Calculated properties

At the PBE level, the Pb6S5Se (100) surface in C2/m, #12 (thickness t = 18.9 Å) shows a CBM depth below vacuum of 4.07 eV. According to PBE+D3(BJ), a neutral P-on-Ni antisite in NiPS3 in C2/m (30-atom cell) has an avg. 1NN radial relaxation around the defect (+ outward, − inward) of 0.061 angstrom and a largest host-atom relaxation distance of 0.086 angstrom. At the r²SCAN level, the anti-rutile dititanium nitride (100) surface (thickness t = 14.9 Å) shows a surface energy of 3.03 J m⁻². At the PBE+D3(BJ) level, a two-dimensional (2D) nanosheet of MoSSe in P6_3mc, #186 (layer count 3) shows a cleavage energy of 0.63 J m⁻². According to PBE, 1T-palladium diselenide in P-3m1, #164 has a mean density of states in a window of roughly ±0.4 eV centred on EF of 0.378 states/eV per atom. At the LDA level, a sheet of SnPb3O4 in I4mm (1 layer) (remark: doubtful) shows a valence band maximum below the vacuum level of 4.35 eV. According to WC, the HfTaNbC3 (010) surface in Imm2, #44 (thickness t = 9.0 Å) (remark: doubtful: it includes the strain energy of another functional's geometry) has a surface energy of 1.82 J m⁻². According to r2SCAN+rVV10, the (010) surface of ZrMoIr2Si2 in Pmc21 (21.7 Å film) has a WF of 3.95 eV. According to PBEsol+D3, a two-dimensional (2D) nanosheet of SbGaSe2Te in R3m, #160 (layer count 3) (remark: doubtful) has a WF of 4.26 eV. At the PBEsol level, a two-dimensional (2D) nanosheet of manganese thiophosphate shows a valence band maximum below the vacuum level of 5.21 eV. According to PBE0, 3C-carborundum has a calculated max. energy gap near EF of 3.004 eV and a calculated E_LUMO − E_HOMO of 3.004 eV. As measured, it has a band gap of 2.3 eV (β, sphalerite, 298 K). According to LDA, Vac(O)^{0} (next to 1 Nb and 1 Ti) in Sr2TiNbO6 in P4/mmm, #123 (30-atom simulation cell, with respect to the elemental phases) has a formation enthalpy of 6.74 eV. According to PBE+D3(BJ), Vac(S)^{0} (site 2 of 3) in ordered MoS1.5Se0.5 in P3m1, #156 (24-atom host supercell) has an avg. 1NN radial relaxation around the defect (+ outward, − inward) of -0.025 angstrom and a largest host-atom relaxation distance of 0.038 angstrom. At the PBEsol level, ZrAlN2 in P-3m1, #164 shows a mean density of states in a window of roughly ±0.4 eV centred on EF of 0.240 states/eV per atom. At the HSE06@PBE level, a two-dimensional (2D) nanosheet of AuAlSe2 in Pmn2_1, #31 (layer count 2) shows a calculated smallest direct gap of 1.206 eV. According to r²SCAN, the B1 lead(II) telluride (001) surface (thickness t = 19.3 Å) has a valence band maximum below the vacuum level of 4.70 eV. As measured, PbTe (Fm-3m) has an ionisation energy of 5 eV (sum of gap and electron affinity).